Calculations on substitutional Cu on one Si site 2.7 Å below the Si-terminated IrSi(011) surface (indices refer to a cell with b < a < c) with r2SCAN+rVV10 on rescaled rev-vdW-DF2 geometries (remark: the same calculation in rev-vdW-DF2 missed its lab check on pure metals) yield a substitution energy E_sub (Cu on the Si site, elemental solid reference states) of 2.89 eV and a solute segregation energy (zero at the corresponding site 4.5 Å deep, negative where this site is more stable) of 0.17 eV.